{"formula": "InGaZnO4 (amorphous)", "case": "In atom (bonded to 6 O; 3.79 Å from the defect) at interstitial H (charge +1; as a hydroxyl; nearest metals In at 2.4 Å, In at 2.6 Å, Ga at 2.9 Å, In at 3.0 Å and Ga at 3.1 Å)", "xc": "LAK on r2SCAN geometries", "remark": "such values missed their lab check, which had only other elements; a learned potential made the glass", "quadrupole coupling C_Q of ¹¹⁵In [MHz]": -62}
{"formula": "In2O3 (amorphous)", "case": "In atom (bonded to 6 O; 3.62 Å from the defect) at an O vacancy holding two H (charge +2; as one H on metal and a hydroxyl; the missing O was bonded to 4 In; nearest metals In at 2.0 Å, In at 2.1 Å, In at 2.7 Å, In at 2.8 Å and In at 3.8 Å)", "xc": "HSE06 on r2SCAN geometries", "remark": "such values missed their lab check, which had only other elements; a learned potential made the glass", "quadrupole coupling C_Q of ¹¹⁵In [MHz]": -137}
{"formula": "a-InGaZnO (In:Ga:Zn = 2:1:1)", "case": "In atom (bonded to 5 O; 3.83 Å from the defect) at interstitial H (charge -1; as H on metal; nearest metals In at 1.7 Å, Zn at 2.3 Å, Ga at 3.0 Å, In at 3.4 Å and In at 3.4 Å)", "xc": "LAK on r2SCAN geometries", "remark": "such values missed their lab check, which had only other elements; a learned potential made the glass; usually not the lowest form at this charge", "quadrupole coupling C_Q of ¹¹⁵In [MHz]": 139}
{"formula": "a-InGaZnO (In:Ga:Zn = 3:1:1)", "case": "In atom (bonded to 5 O; to 6 O without the defect; 3.64 Å from the defect) at an O vacancy holding one H (charge -1; as H on metal; the missing O was bonded to 3 In; nearest metals In at 1.8 Å, In at 2.0 Å, In at 2.5 Å, Zn at 2.6 Å and In at 3.6 Å)", "xc": "LAK on r2SCAN geometries", "remark": "such values missed their lab check, which had only other elements; a learned potential made the glass; metals trap two of the electrons, and in HSE06 such forms are almost never as stable as charge +1", "quadrupole coupling C_Q of ¹¹⁵In [MHz]": -351}
{"formula": "a-InGaZnO (In:Ga:Zn = 4:1:1)", "case": "In atom (bonded to 5 O at 2.05 to 2.47 Å), defect-free, quenched sample 3", "xc": "LAK on r2SCAN geometries", "remark": "such values missed their lab check, which had only other elements; a learned potential made the glass", "quadrupole coupling C_Q of ¹¹⁵In [MHz]": -247}
{"formula": "a-InGaZnO (In:Ga:Zn = 1:2:1)", "case": "In atom (bonded to 6 O; 3.68 Å from the defect) at an O vacancy (charge 0; the missing O was bonded to 3 Ga; nearest metals Ga at 1.6 Å, Ga at 1.8 Å, Ga at 2.4 Å, Zn at 2.7 Å and Ga at 3.5 Å)", "xc": "HSE06 on r2SCAN geometries", "remark": "such values missed their lab check, which had only other elements; a learned potential made the glass", "quadrupole coupling C_Q of ¹¹⁵In [MHz]": 205}
{"formula": "a-InGaZnO (In:Ga:Zn = 1:1:2)", "case": "In atom (bonded to 4 O; 3.25 Å from the defect) at interstitial H (charge -1; as a hydroxyl; nearest metals Zn at 2.5 Å, In at 2.6 Å, Zn at 2.6 Å, Zn at 2.9 Å and Zn at 3.0 Å)", "xc": "r2SCAN", "remark": "such values missed their lab check, which had only other elements; a learned potential made the glass; it may ionize in a larger cell; metals trap two of the electrons, and in HSE06 such forms are almost never as stable as charge +1; includes a lasting rearrangement of the glass", "quadrupole coupling C_Q of ¹¹⁵In [MHz]": -236, "field-gradient asymmetry η": 0.14}
{"formula": "amorphous indium zinc oxide with an atomic In:Zn ratio of 2:1", "case": "In atom (bonded to 6 O; 3.82 Å from the defect) at an O vacancy holding two H (charge 0; as two H on metals; the missing O was bonded to 2 In and 2 Zn; nearest metals In at 2.1 Å, Zn at 2.2 Å, Zn at 2.3 Å, In at 2.3 Å and Zn at 3.3 Å)", "xc": "LAK on r2SCAN geometries", "remark": "such values missed their lab check, which had only other elements; a learned potential made the glass; the sign means little, as η is near 1", "quadrupole coupling C_Q of ¹¹⁵In [MHz]": -194}
{"formula": "amorphous indium zinc oxide with an atomic In:Zn ratio of 1:1", "case": "In atom (neighbours O at 2.11, 2.11, 2.18 and 2.20 Å; H at 1.86 Å; nearest metal Zn at 3.03 Å; 1.86 Å from the defect) at an O vacancy holding one H (charge +1; as H on metal; the missing O was bonded to 2 In and 1 Zn; nearest metals Zn at 1.9 Å, In at 1.9 Å, In at 2.1 Å, Zn at 3.4 Å and Zn at 3.5 Å)", "xc": "r2SCAN", "remark": "such values missed their lab check, which had only other elements; a learned potential made the glass", "quadrupole coupling C_Q of ¹¹⁵In [MHz]": -160, "field-gradient asymmetry η": 0.46}
{"formula": "a-InGaZnO (In:Ga:Zn = 2:1:2)", "case": "In atom (bonded to 5 O; to 6 O without the defect; 2.35 Å from the defect) at an O vacancy holding one H (charge +1; as H on metal; the missing O was bonded to 2 In and 2 Zn; nearest metals In at 2.1 Å, In at 2.3 Å, Zn at 2.5 Å, Zn at 3.1 Å and In at 3.7 Å)", "xc": "HSE06 on r2SCAN geometries", "remark": "such values missed their lab check, which had only other elements; a learned potential made the glass", "quadrupole coupling C_Q of ¹¹⁵In [MHz]": -160}
{"formula": "amorphous In-Ga-Zn oxide (In:Ga:Zn = 10:1:1)", "case": "In atom (bonded to 5 O at 2.10 to 2.19 Å), defect-free, quenched sample 1", "xc": "r2SCAN with semicore states", "remark": "such values missed their lab check, which had only other elements; a learned potential made the glass", "quadrupole coupling C_Q of ¹¹⁵In [MHz]": 204}
{"formula": "amorphous In-Ga-Zn oxide (In:Ga:Zn = 5:1:3)", "case": "In atom (bonded to 6 O; 2.60 Å from the defect) at interstitial H (charge -1; as a hydroxyl; nearest metals In at 2.5 Å, In at 2.6 Å, In at 2.6 Å, In at 2.7 Å and Zn at 3.4 Å)", "xc": "HSE06 on r2SCAN geometries", "remark": "such values missed their lab check, which had only other elements; a learned potential made the glass; it may ionize in a larger cell; metals trap two of the electrons, and in HSE06 such forms are almost never as stable as charge +1; includes a lasting rearrangement of the glass", "quadrupole coupling C_Q of ¹¹⁵In [MHz]": -180}
{"formula": "a-InGaZnO (In:Ga:Zn = 2:2:1)", "case": "In atom (bonded to 5 O; 2.67 Å from the defect) at interstitial H (charge -1; as a hydroxyl; nearest metals Zn at 2.4 Å, In at 2.7 Å, In at 2.8 Å, Ga at 2.9 Å and In at 3.1 Å)", "xc": "HSE06 on r2SCAN geometries", "remark": "such values missed their lab check, which had only other elements; a learned potential made the glass; metals trap two of the electrons, and in HSE06 such forms are almost never as stable as charge +1", "quadrupole coupling C_Q of ¹¹⁵In [MHz]": -279}
{"formula": "a-InGaZnO (In:Ga:Zn = 1:3:2)", "case": "In atom (bonded to 6 O at 2.09 to 2.32 Å), defect-free, quenched sample 3", "xc": "r2SCAN", "remark": "such values missed their lab check, which had only other elements; a learned potential made the glass", "quadrupole coupling C_Q of ¹¹⁵In [MHz]": -143, "field-gradient asymmetry η": 0.60}